Calculated properties

At the r²SCAN level, orthorhombic Cu2Al4AsPSe4 (C222) shows an average bond length from P to its 4 closest atoms of 2.372 Å.
According to r²SCAN, monoclinic InGa2AlP2N2 (P2) has an average bond length from P to its 4 closest atoms of 2.341 Å and an average bond length from N to its 4 closest atoms of 2.081 Å.
At the r²SCAN level, monoclinic BaSeP2O8 (C2/m) shows an average bond length from P to its 4 closest atoms of 1.541 Å.
According to r²SCAN, orthorhombic In2Ga2Al2P3N3 (Pmm2) has an average bond length from P to its 4 closest atoms of 2.358 Å.
According to r²SCAN, monoclinic Sc2V2AsP3O16 (Cm) has an average bond length from P to its 4 closest atoms of 1.540 Å and an average bond length from As to its 4 closest atoms of 1.689 Å.
According to PBEsol, monoclinic In5NAsPSb2 (Pm) has an average bond length from P to its 4 closest atoms of 2.560 Å and an average bond length from As to its 4 closest atoms of 2.623 Å.
At the r²SCAN level, orthorhombic In6Ga2As4Sb3P (Fmm2) shows an average bond length from P to its 4 closest atoms of 2.572 Å.
At the PBEsol level, Th2PAsO (P2/m) shows an average bond length from P to its 4 closest atoms of 2.731 Å.